Computed values

ωB97M-V/SMD//B3LYP-D4 run on intermediate no. 3 in the aqueous H3PO4 reaction that cleaves the Si-N bond of Si(NH2)2(OH)-NHSiH3, a silicon-nitride cluster model, 6 further explicit waters, etchant at 1 mol/L, associative path; at this point: adduct finished: Si-N Wiberg bond order (bond to the leaving group) = 0.66, intrinsic atomic orbital charge on the central Si = 1.75 e, intrinsic atomic orbital charge on the leaving N = -1.20 e
ωB97M-V/SMD//B3LYP-D4 run on first transition state in the aqueous cleavage of the Si-N bond of SiF2-NH in the ring SiF2NH(SiH2NH) (a cluster model of silicon nitride) by HF with H3O⁺, 3 further explicit waters, etchant at 1 mol/L, its parts already together, associative path; at this point: Si-F forms and H transfer finished: Si-N Wiberg bond order (bond to the leaving group) = 0.81, intrinsic atomic orbital charge on the central Si = 1.98 e, intrinsic atomic orbital charge on the leaving N = -1.20 e, Si-F Wiberg bond order (forming bond) = 0.13
ωB97M-V/SMD//B3LYP-D4 run on second intermediate in the cleavage of the Si–N bond of the SiCN cluster model Si(CH3)(NH2)2-NHSiH3 by H2PO4⁻ in aqueous solution, 3 further explicit waters, etchant at 1 mol/L, associative path; at this point: adduct finished: Si-N Wiberg bond order (bond to the leaving group) = 0.41, intrinsic atomic orbital charge on the central Si = 1.67 e, intrinsic atomic orbital charge on the leaving N = -0.94 e, Si-O Wiberg bond order (new bond) = 0.65
ωB97M-V/SMD//B3LYP-D4 run on second transition state in the aqueous cleavage of the Si-N bond of Si(OSiH3)(NH2)2-NHSiH3 (a cluster model of silicon oxynitride) by HF with HCl, 3 further explicit waters, etchant at 1 mol/L, its parts already together, associative path; at this point: Si-O forms finished: Si-N Wiberg bond order (bond to the leaving group) = 0.73, intrinsic atomic orbital charge on the central Si = 1.84 e, intrinsic atomic orbital charge on the leaving N = -1.20 e, Si-O Wiberg bond order (forming bond) = 0.09
ωB97M-V/SMD//B3LYP-D4 run on third reaction intermediate for HF2⁻-induced rupture of the Si-N bond in a SiF3-N(SiH3)2 cluster representing silicon nitride, in aqueous solution, 2 further explicit waters, etchant at 1 mol/L, associative path; at this point: adduct finished: Si-N Wiberg bond order (bond to the leaving group) = 0.40, intrinsic atomic orbital charge on the central Si = 1.98 e, intrinsic atomic orbital charge on the leaving N = -1.10 e
ωB97M-V/SMD//B3LYP-D4 run on first transition state in the aqueous cleavage of the Si-N bond of Si(OPO(OH)2)(OH)2-NHSiH3 (a cluster model of nitride in phosphoric acid) by HO2⁻ (keeping its O-O bond), 3 further explicit waters, etchant at 1 mol/L, associative path; at this point: Si-O forms and 2 H transfers finished: Si-N Wiberg bond order (bond to the leaving group) = 0.47, intrinsic atomic orbital charge on the central Si = 1.84 e, intrinsic atomic orbital charge on the leaving N = -0.95 e, Si-O Wiberg bond order (forming bond) = 0.40
ωB97M-V/SMD//B3LYP-D4 run on first intermediate in the aqueous acid hydrolysis of the Si-N bond of SiF3-N(SiH3)2 (a cluster model of silicon nitride) with H3O⁺, 1 further explicit water, etchant at 1 mol/L, associative path; at this point: adduct finished: Si-N Wiberg bond order (bond to the leaving group) = 0.79, intrinsic atomic orbital charge on the central Si = 2.00 e, intrinsic atomic orbital charge on the leaving N = -1.35 e, Si-O Wiberg bond order (new bond) = 0.34
ωB97M-V/SMD//B3LYP-D4 run on second saddle point on the path by which water cleaves the Si–N bond of the SiCN model compound SiF3-N(CH3)SiH3 in aqueous solution, 3 further explicit waters, in pure water, associative path; at this point: H transfer finished: Si-N Wiberg bond order (bond to the leaving group) = 0.74, intrinsic atomic orbital charge on the central Si = 1.93 e, intrinsic atomic orbital charge on the leaving N = -1.03 e
ωB97M-V/SMD//B3LYP-D4 run on first intermediate, Si-N cleavage of SiF3-NHSiF3 (silicon nitride cluster) by HF + H3O⁺ in water, 3 further explicit waters, etchant at 1 mol/L, its parts already together, associative path; at this point: adduct finished: Si-N Wiberg bond order (bond to the leaving group) = 0.72, intrinsic atomic orbital charge on the central Si = 2.02 e, intrinsic atomic orbital charge on the leaving N = -1.22 e
ωB97M-V/SMD//B3LYP-D4 run on third transition state in the aqueous cleavage of the Si-N bond of Si(NH2)F2-NHSiH3 (a cluster model of silicon nitride) by HF2⁻ with NH4⁺, 3 further explicit waters, etchant at 1 mol/L, its parts already together, associative path; at this point: Si-O forms finished: Si-N Wiberg bond order (bond to the leaving group) = 0.75, intrinsic atomic orbital charge on the central Si = 1.95 e, intrinsic atomic orbital charge on the leaving N = -1.21 e, Si-O Wiberg bond order (forming bond) = 0.09
ωB97M-V/SMD//B3LYP-D4 run on third transition state in the aqueous cleavage of the Si-N bond of Si(NHSiH3)2(NH2)-NH2 (a cluster model of silicon nitride) by OH⁻ with N(CH3)4⁺, 3 further explicit waters, etchant at 1 mol/L, its parts already together, associative path; at this point: Si-N breaks finished: Si-N Wiberg bond order (bond to the leaving group) = 0.18, intrinsic atomic orbital charge on the central Si = 1.74 e, intrinsic atomic orbital charge on the leaving N = -0.82 e
ωB97M-V/SMD//B3LYP-D4 run on IM2 in aqueous H3PO4/H3O⁺ cleavage of the Si–N bond of the silicon nitride model cluster Si(NHSiH3)(OH)2–NHSiH3, 3 further explicit waters, etchant at 1 mol/L, its parts already together, associative path; at this point: adduct finished: Si-N Wiberg bond order (bond to the leaving group) = 0.42, intrinsic atomic orbital charge on the central Si = 1.80 e, intrinsic atomic orbital charge on the leaving N = -0.93 e